Computed values

According to MACE-MPA-0 (machine-learned potential), an Ir substitutional on Ti (IrTi) in C11b PdTi2 (1 in 18) has a substitution energy of -0.5 eV.

According to rVV10, a Br substitutional on Cl (BrCl) in ZrCl2I2 (P2/c) (1 in 12) has a substitution energy of 0.4 eV.

According to DFT-HSE06, a Mn substitutional on Cr (MnCr) in CrMgRbF6 (P312) (1 in 6) (remark: doubtful: it includes the strain energy of another functional's geometry) has a substitution energy of 1.5 eV.

According to DFT-HSE06, Mg substituting for Zn in chalcopyrite ZnGeP2 (I-42d) (1 in 8) has a substitution energy of -0.3 eV.

According to SCAN+rVV10, Si substituting for Ga (site 3 of 3) in In5Ga3Sb8 (P1) (1 in 6) (remark: doubtful: it includes the strain energy of another functional's geometry) has a substitution energy of 1.2 eV.

At the PBEsol+D3(BJ) level, a Si substitutional on Al (SiAl) (site 1 of 4) in Al6As5Sb (Pmm2) (1 in 12) (remark: doubtful: it includes the strain energy of another functional's geometry) shows a substitution energy of 1.5 eV.

According to DFT-HSE06, a Sb substitutional on Si (SbSi) (site 2 of 2) in TiW2Si2C5 (P3m1) (1 in 8) has a substitution energy of 2.5 eV.

According to DFT-HSE06, Sn substituting for Sb in Sr4Bi2Sb (I-42d) (1 in 4) has a substitution energy of 1.3 eV.

According to DFT-PBEsol, an Au substitutional on Co (AuCo) in AlNiCoTi (F-43m) (1 in 8) has a substitution energy of 0.6 eV.

According to DFT-HSE06, a Ga substitutional on In (GaIn) (site 1 of 3) in AlIn6Sb7 (I-4m2) (1 in 12) (remark: doubtful: it includes the strain energy of another functional's geometry) has a substitution energy of 0.0 eV.

According to vdW-DF2, a S substitutional on N (SN) in Ba4N2FBr (R-3m) (1 in 8) (remark: doubtful: it includes the strain energy of another functional's geometry) has a substitution energy of -2.1 eV.

According to WC, Ca substituting for Zr in c-Zr3N4 (I-43d) (1 in 12) (remark: doubtful: it includes the strain energy of another functional's geometry) has a substitution energy of 3.6 eV.